Calculated properties

ordered ZnSi₀.₅Ge₀.₅N₂ (Pc, No. 7), -2% biaxial strain in the (001) plane by MACE-MPA-0 (machine-learned potential) → E(ε) − E(0) 9.722 meV/atom, average in-plane stress (σ_xx + σ_yy)/2 (tensile > 0) -6.955 GPa
WAsBr (P-3m1) by DFT-PBEsol → electronic density of states near the Fermi level (within about 0.4 eV) 0.202 states/eV per atom
Ge9Si (I-4m2), +2.4% biaxial strain in the (001) plane, other dimensions held by DFT-HSE06 → calculated band gap 0.45 eV
HfNbCSi (R3m) by SevenNet-l3i5 (machine-learned potential) (remark: without LO-TO splitting) → top zone-centre optical mode 543 1/cm